## Si-O cleavage by aqueous HF/HCl in a Si(OSiH3)3-OSiH3 cluster representing SiO2, associative mechanism, 3 additional explicit waters, preformed etchant complex at 1 mol/L
ωB97M-V/SMD//B3LYP-D4 results
remark: this method missed its lab check
electronic energy change on forming the reactant complex from the isolated reactants: -40.3 kJ/mol
relative electronic energy of TS1 (Si–F formation and 2 H transfers, separated reactants taken as zero): -11.6 kJ/mol
electronic energy of INT1 (adduct) relative to the isolated reactants: -31.0 kJ/mol
electronic energy of the hydrogen-transfer transition state (TS2) referenced to the infinitely separated reactants: -29.4 kJ/mol
ΔE_el(separated reactants → adduct IM2): -35.4 kJ/mol
electronic energy of the third transition state (Si–O bond breaking) with respect to the separated reactants: -35.0 kJ/mol

## NiSi (space group Pnma), O-O pair (O off-centre on a vacant Ni site), MnP structure type, 96-site cell, pair separation 4.72 Å (site separation 2.69 Å), no common host neighbour, each O with 3 Si neighbours
DFT-r2SCAN results
relaxation volume change ΔV_rel on pairing: 0.0 Å³
largest shift in position of any host atom: 0.32 Å
O Bader charge: -1.73 e
nearest O–Si separation: 1.74 Å
off-centre shift of oxygen relative to its lattice site: 1.14 Å

## Sn-doped Si3Ge (P-4m2, 0.521% of Si sites substituted, 1.9×10²⁰ cm⁻³), ordered alloy, periodic array of neutral dopants, site beside 2 Si and 2 Ge, at the undoped r2SCAN lattice, a competing form, moved to the site beside 4 Si, site symmetry -42m
DFT-r2SCAN results
remark: not checked against measurements
energy relative to the favored configuration with site symmetry mm2: 0.09 eV
average Sn nearest-neighbor distance: 2.539 Å
off-centre displacement of tin: 0.00 Å

## amorphous In-Zn oxide (In:Zn = 1:2), O atom (bonded to 2 In and 2 Zn at 1.94 to 2.49 Å), defect-free, quenched sample 3
HSE06 on r2SCAN geometries results
remark: such values missed their lab check; a learned potential made the glass; the sign means little, as η is near 1
¹⁷O quadrupolar coupling constant C_Q: 1.47 MHz